Calculated properties

With PBEsol, we obtain for the hcp cadmium metal (10-10) surface (space group P63/mmc) (film thickness 12.7 Å) (remark: doubtful) a density of states within about 0.2 eV of the Fermi level of 0.382 states/eV per atom.

Calculations on the hexagonal ZrWC2 (11-20) surface (space group P-6m2) (film thickness 6.2 Å) with LDA yield a density of states within about 0.2 eV of the Fermi level of 0.570 states/eV per atom.

Calculations on the orthorhombic V2B3 (001) surface (space group Cmcm) (film thickness 7.5 Å) with r2SCAN yield a density of states within about 0.2 eV of the Fermi level of 0.367 states/eV per atom.

With PBEsol, we obtain for the tetragonal LaFeSi (100) surface (space group P4/nmm) (film thickness 8.1 Å) (remark: doubtful) a density of states within about 0.2 eV of the Fermi level of 1.206 states/eV per atom.

Calculations on the tetragonal AgFeAs (001) surface (space group P4/nmm) (film thickness 18.0 Å) with PBEsol (remark: doubtful) yield a density of states within about 0.2 eV of the Fermi level of 0.477 states/eV per atom.

Calculations on the (100) surface of LaPd2As2 (space group I4/mmm) (6.5 Å film) with WC yield a density of states within about 0.2 eV of the Fermi level of 0.478 states/eV per atom.

With PBE, we obtain for CoPd2Ni3 (space group Amm2) a density of states within about 0.2 eV of the Fermi level of 1.395 states/eV per atom, a spin polarisation near the Fermi level of -76.54 % and a largest spin moment on one atom of 1.931 μB.

With LDA, we obtain for the rock-salt zirconium mononitride (110) surface (film thickness 8.1 Å) a density of states within about 0.2 eV of the Fermi level of 0.498 states/eV per atom.

Calculations on a film with its surfaces parallel to the (001) planes of CaAg (ca. 14 Å thick) with PBEsol yield a density of states within about 0.2 eV of the Fermi level of 0.623 states/eV per atom.

With PBEsol, we obtain for the (100) surface of BaPtSi3 (space group I4mm) (6.6 Å film) (remark: doubtful) a density of states within about 0.2 eV of the Fermi level of 0.505 states/eV per atom.

Calculations on a film with its surfaces parallel to the (001) planes of Co (cobalt) (t ≈ 14 Å, outermost Co atoms replaced with Ni) with LDA (VWN) yield a density of states within about 0.2 eV of the Fermi level of 1.255 states/eV per atom, a spin polarisation near the Fermi level of -72.26 % and a largest spin moment on one atom of 1.645 μB.

Calculations on the (110) surface of RuRh2CoAl4 (space group P4mm) (10.4 Å film) with r2SCAN yield a density of states within about 0.2 eV of the Fermi level of 0.481 states/eV per atom.

Calculations on the cubic GeNiSi (110) surface (space group F-43m) (film thickness 9.9 Å) with AM05 yield a density of states within about 0.2 eV of the Fermi level of 0.348 states/eV per atom.

With r2SCAN, we obtain for CoAl3 (space group Pm-3m) a density of states within about 0.2 eV of the Fermi level of 0.331 states/eV per atom.

Calculations on orthorhombic HfMo2Si6 (space group C222) with optB88-vdW yield a density of states within about 0.2 eV of the Fermi level of 0.239 states/eV per atom.

With PBE, we obtain for a (110) slab of Mo (molybdenum) (film thickness 8.9 Å) a density of states within about 0.2 eV of the Fermi level of 0.970 states/eV per atom.

Calculations on the tetragonal LaRu2As2 (100) surface (space group I4/mmm) (film thickness 8.4 Å) with PBE yield a density of states within about 0.2 eV of the Fermi level of 0.706 states/eV per atom.

With PBEsol, we obtain for the monoclinic PdNiSi2 (001) surface (space group P21/m) (film thickness 11.7 Å) a density of states within about 0.2 eV of the Fermi level of 0.444 states/eV per atom.

With PBE, we obtain for rhombohedral NbMn (space group R-3m) a density of states within about 0.2 eV of the Fermi level of 0.989 states/eV per atom and a mean Fermi velocity of 4.502 10⁵ m/s.

Calculations on the (110) surface of Cu4Zn (space group I4/m) (8.2 Å film) with RPBE yield a density of states within about 0.2 eV of the Fermi level of 0.322 states/eV per atom.

Calculations on the trigonal CoNiCu (11-20) surface (space group P3m1) (film thickness 6.2 Å) with PBEsol yield a density of states within about 0.2 eV of the Fermi level of 1.142 states/eV per atom, a spin polarisation near the Fermi level of -69.96 % and a largest spin moment on one atom of 1.837 μB.

With PBE, we obtain for the FeB-type titanium monosilicide (100) surface (space group Pnma) (film thickness 16.3 Å) a density of states within about 0.2 eV of the Fermi level of 0.525 states/eV per atom.

Calculations on the CsCl-type cobalt aluminide (110) surface (film thickness 12.0 Å) with r2SCAN yield a density of states within about 0.2 eV of the Fermi level of 0.459 states/eV per atom.

With PBE, we obtain for La2Cu2In (space group P4/mbm) a density of states within about 0.2 eV of the Fermi level of 0.776 states/eV per atom.